First-principles data

We ran DFT-HSE06 on the complex formed by a boron-for-carbon substitution and a magnesium-for-silicon substitution in 4H-CSi (space group P6_3mc, #186) (on the quasi-cubic site of C and the quasi-cubic site of Si, net spin 1 μB at charge +2 and 2 μB at charge +1) (remark: it has rearranged away from the named sites; one charge is never the lowest (negative U); the same atoms are lower as another defect; such energies were too low in their lab check) and found that its vertical emission energy for radiative capture of an electron by the defect in charge state +2 is 1.15 eV, its vertical electron photoionization energy of the defect in charge state +1 is 2.07 eV, its E_em^vert (h⁺ capture, initial q = +1) is 1.08 eV and its E_abs for hole photoemission to the valence band from q = +2 (vertical) is 1.99 eV.
We ran DFT-HSE06 on Ta on Hf's site next to interstitial N in monoclinic HfO2 (space group P21/c) (charge +1, spin 1/2, about C1 symmetry, nucleus: O with 1 N at 1.34 Å, 1 Ta at 2.03 Å and 2 Hf at 2.53 to 2.73 Å, part of the defect, 1.34 Å from the atom with the most spin) (remark: this charge is never the stable one) and found that its l = 1 component of the spin population in the atom's PAW sphere is 0.294 electrons.
We ran HSE06-D3(BJ)//r2SCAN+rVV10 on the reaction Zr* + 4 F* + 2 N2H4(g) → Zr vacancy + ZrF4(N2H4)2(g) at a top Zr atom (originally bonded to 6 F; already out on the surface, 6.4 Å from its lattice site) on fluorine-terminated m-ZrO2(-111) with a F surface density of 18.0 nm⁻² (reconstructed surface, 1.33 nm² cell) (remark: not checked against measurements; the surface has many rebuilt forms, and lower ones may exist; the surface is metastable, as it has a lower form) and found that its overall reaction energy per removed atom is 0.41 eV.
We ran rev-vdW-DF2//r2SCAN+rVV10 on the reaction Ga* + 3 F* + 2 Zn(C2H5)2(g) → Ga vacancy + GaF(C2H5)2(g) + 2 ZnF(C2H5)(g) at a top Ga atom (originally bonded to 5 F) on GaF3(01-12) at its fivefold site (2.01 nm² cell) (remark: r2SCAN+rVV10 missed its lab check on which materials etch) and found that its overall reaction energy per removed atom is 2.78 eV.
We ran DFT-PBEsol on Y-doped wurtzite AlN with Y on 8.33% of cation sites ((0001) film, +3% biaxial strain, Al44Y4N48 SQS cell, homogeneous polarization switching via the h-BN-like structure) (remark: not checked against measurements) and found that its polarization switching barrier is 172.4 meV per formula unit and its energy of the switched state referenced to the as-built state, dopants staying on the same sites is 0.4 meV per formula unit.
We ran DFT-HSE06 on the complex formed by an arsenic-for-nitrogen substitution and a magnesium-for-gallium substitution in gallium nitride (GaN) (lowest formation energy configuration for each q) (remark: the pair may not be bound; not checked against measurements) and found that its lowest principal elastic dipole moment at charge -1 and E_F = E_v (positive sign: defect expands the lattice) is 22.6 eV, its intermediate principal value of the elastic dipole tensor (positive = expansive) for charge state -1, Fermi level at the VBM is 24.4 eV and its largest elastic dipole eigenvalue at charge -1, Fermi energy at the valence-band maximum (positive if the lattice expands) is 24.4 eV.
When an O atom (bonded to 1 In and 3 Zn; 3.48 Å from the defect) at an O vacancy with one H 3.3 Å away (charge -1; as H on metal; the missing O was bonded to 3 In and 1 Zn; the metals nearest to the vacant site are In at 1.7 Å, In at 2.1 Å, In at 2.5 Å, In at 2.7 Å and Zn at 3.7 Å) in In-Ga-Zn oxide (amorphous, 3:1:2 metal atomic ratio) is calculated with DFT-r2SCAN (remark: not checked against measurements; a learned potential made the glass; it may ionize in a larger cell; metals trap two of the electrons, and in HSE06 such forms are almost never as stable as charge +1; without the cell's charged background, about 0.2 eV higher per unit of positive charge; with the core hole its sign may differ), the O 1s binding energy shift without final-state effects, relative to the O average in the defect-free film is 0.04 eV and the initial-state ΔBE(O 1s) vs. the same atom without the defect is -0.21 eV.
When an ordered monolayer of the amine C8H19N (R-NH2 → RNH2*, R = octyl) on uncoated wurtzite-phase ZnO (10-10) (molecular coverage 2.98 nm⁻², 1 per periodic cell) is calculated with BEEF-vdW on rev-vdW-DF2 geometries (remark: not checked against measurements), the energy change per molecule on reaction of the gas with the uncoated surface (negative if energy is released) is -1.67 eV.